First-principles data

BaMn2Bi2 in P-3m1 | r²SCAN (remark: not the ground state) | lowest optical phonon at the zone centre (negative if imaginary): 42.44 cm⁻¹
Rh4Bi4Se3S in R3, +1.6% uniaxial strain along [11-20], other dimensions held | GGA-PBEsol (remark: without LO-TO splitting) | top optical phonon: 283 cm⁻¹
M'-LuTaO4 in P2/c, -2.4% biaxial strain in the (100) plane | DD-RSH-CAM | calculated smallest direct gap: 7.085 eV
Zr6CN5 in P4/mmm | SevenNet-l3i5 (machine-learned potential) | shear modulus (Hill average): 124.8 GPa | Young's modulus (Hill average): 319.5 GPa | elastic constant C11: 404.0 GPa | elastic constant C12: 197.4 GPa | elastic constant C13: 131.7 GPa | elastic constant C33: 446.8 GPa